Simulation summary

## BiHf7Si7BO32 in P-42m
hybrid DFT (HSE06) results
calculated electronic band gap: 2.8 eV

## PZT 75/25 in Pm, no. 6
a fit to the RPA's screening (on r2SCAN's bands) results
range-separation parameter of the model dielectric function: 1.36 Å⁻¹

## Sc$_{5}$Se$_{6}$ in C2/m, no. 12
DFT (r2SCAN) results
γ (most stable face and termination): 0.50 J/m^2
Φ (lowest-energy face, lowest-energy termination): 3.36 eV

## Mn$_{40}$Fe$_{15}$Be in P1, no. 1
DFT (r2SCAN) results
magnetic moment: 0.0 μB per atom